compound	case	functional	remark	result
Q³ α-cristobalite SiO2(101) surface (4.9 SiOH nm⁻²)	band of the symmetric C-H stretch of CH3 bonded to C (one mode per cell) at the reacting site after the step O-H* + Ru(EtCp)(dmpd) → O-Ru(EtCp)* + Hdmpd (dmpd = 2,4-dimethylpentadienyl), in-plane cell area of 1.6 nm²	PBEsol	not checked against measurements; the product may have lower forms; rough, from few k-points	infrared intensity (per cell, summed over both in-plane directions) 22 km/mol
(2×1)-reconstructed Si(100) surface with each dimer capped by one NH2 and one H and all NH2 on the same side of the row	band of the bend of SiH bonded to three Si (8 modes per cell), in-plane cell area of 1.2 nm²	PBEsol	not checked against measurements	infrared intensity (per cell, field normal to the surface) 0.5 km/mol